Calculated properties

[PW6B95-D3(BJ)//ωB97X-D3(BJ)] ligand-exchange pathway from NbI5 + BCl3 to NbClI4 + BCl2I in the gas phase (remark: not checked against measurements): singlet TS enthalpy at 298 K with respect to the isolated reactants (step 1 of 2) = -1.6 kJ mol⁻¹
[ωB97M-V//r²SCAN+rVV10] hydroxyl-covered α-Al2O3(0001) surface bearing 15.3 bridging OH groups nm⁻², reaction O-H* + Mn(EtCp)2 → O-Mn(EtCp)* + EtCpH (first ligand exchange), 1.37 nm² cell (remark: not checked against measurements; the gas's spin state is unsure): adsorption energy of the reactant before it reacts (negative values mean binding) = -1.50 eV, E(separated products) − E(separated reactants) = -0.83 eV, reaction energy ΔE, separated reactants → separated products, at the most favorable site found = -0.97 eV, reaction energy from separated reactants to adsorbed products, before desorption = -1.64 eV
[r²SCAN on r²SCAN+rVV10 geometries] low-cristobalite SiO2 (101) facet terminated by single silanols at 4.9/nm², surface O atom (bonded to H and Si, and to Hf of the adsorbate; level with the adsorbate-free surface's top heavy atom) beside the adsorbed product of the step O-Hf(NEt2)3* + H → O-Hf(NEt2)2* + HNEt2 (earlier: Hf(NEt2)4 binds at O-H and loses NEt2 as HNEt2), coverage 0.61 per nm² (remark: the product may have lower forms): ground-state partial charge on O from Bader analysis = -1.50 e, Bader charge of O with the core hole (hole charge included) = -1.11 e
[r²SCAN+rVV10] phosphosilicate glass with one P to eight Si (modelled as Si32P4O74), reaction P=O + H2 → P(H)-OH of one molecule with one P=O bond, at one 1.45 Å bond picked as typical, with the attacked P bonded to O at 1.45, O at 1.57, O at 1.58 and O at 1.58 Å, and the double bond's O to 1 P (remark: barely checked against measurements; the glass is a bond-switching model; probably about 0.2 eV too low, to judge by coupled cluster on molecules): energy of the activated complex relative to the free gas and the bare glass = 2.11 eV, barrier height from the molecule's lowest-energy configuration adjacent to the bond = 2.23 eV